{"compound": "VPd", "space_group": "Pmma", "system": "+1.5% uniaxial strain along [100]", "method": "optPBE-vdW", "density of states within about 0.2 eV of the Fermi level [states/eV per atom]": 1.360, "mean Fermi velocity [10⁵ m/s]": 2.579, "energy relative to the unstrained cell [meV/atom]": 2.559, "uniaxial stress, positive in tension [GPa]": 3.540}
{"compound": "Sc₆SiGe₂Se₃", "space_group": "No. 12", "method": "r2SCAN meta-GGA", "volume [Å³/atom]": 21}
{"compound": "Xe", "space_group": "Pm-3n", "method": "SevenNet-l3i5+D3(BJ) (machine-learned potential)", "volume [Å³/atom]": 62}
{"compound": "ordered In₀.₂Ga₀.₈P₀.₆Sb₀.₄", "space_group": "No. 160", "method": "PET-OMAD-S+D3(BJ) (machine-learned potential)", "volume [Å³/atom]": 24}